Computed values

* MnTaO$_{4}$ (P-1): r2SCAN meta-GGA (remark: without scattering by spins) a-axis lattice thermal conductivity at 300 K (r2SCAN, phonon BTE) 8.37 W/m·K, BTE-calculated b-direction phonon thermal conductivity κ$_{ph}$ at 300 K in r2SCAN 9.67 W/m·K, κ$_{ph}$ ∥ c (300 K, BTE, r2SCAN) 6.12 W/m·K, κ$_{L}$ (avg., isotopically pure, 300 K, r2SCAN-BTE) 8.19 W/m·K, lattice contribution to the thermal conductivity at 300 K, maximized over direction (Boltzmann equation, r2SCAN functional) 10.80 W/m·K
* Zr$_{4}$PbC$_{3}$ (R-3m): r2SCAN meta-GGA magnetization M 0.0 μB/atom